Simulation summary

| compound | symmetry | functional | algebraically smallest principal piezoelectric strain constant under a polar-axis field [pC/N] | maximum thickness-shear mode (TSM) coupling k² [%] | largest thin-film transverse piezoelectric coefficient e31,f [C/m2] | max. harvester FoM e31,f²/ε [GPa] |
|---|---|---|---|---|---|---|
| Li₄(PO₄)F | No. 4 | r2SCAN | -4.0 | 9.5 | 0.60 | 6.8 |